DFT results

B2 Re2 Ta3 in Cmmm, (170)-oriented surface by r2SCAN meta-GGA -> γ_surf 3.59 J m-2
Cs1 Nb3 Se3 in P2₁/m, (10-4)-oriented surface by r2SCAN meta-GGA (remark: perhaps lowered by a distortion) -> γ_surf 0.17 J m-2
palladium aluminate in I-42d, (321)-oriented surface by r2SCAN meta-GGA (remark: may be polar) -> γ_surf 1.47 J m-2
Al2 Ga3 La3 O14 Sn1 in P321, (20-21)-oriented surface by r2SCAN meta-GGA -> γ_surf 1.32 J m-2
V2Mo3H in I-4m2, (116) surface by r2SCAN meta-GGA -> γ_surf 2.96 J m-2
As2 Fe2 Mg1 in P-4m2, (113)-oriented surface by r2SCAN meta-GGA (remark: may be polar) -> γ_surf 0.74 J m-2
As2 Ga1 Ge1 In1 in Imm2, (110)-oriented surface by r²SCAN+rVV10 -> γ_surf 0.87 J m-2
Fe5CoB2 in Pmn21, (011) surface by r2SCAN meta-GGA -> γ_surf 2.58 J m-2